{"formula": "otherwise H-covered Si(001)-2×1", "case": "band of the Ge-C stretch of CH3 bonded to Ge (mixed with the motion of the slab's own bonds; one mode per cell) at the reacting site after the step SiH3CH3(g) → SiH3* + CH3* (at the two atoms of one dimer (bare Ge and bare Ge)), 2.4 nm² cell", "xc": "r2SCAN+rVV10", "remark": "not checked against measurements; this method's intensities are noisy on Si and Ge, and weak ones by twofold or more; the product may have lower forms", "per-cell infrared absorption intensity for light polarized normal to the surface [km/mol]": 2.3}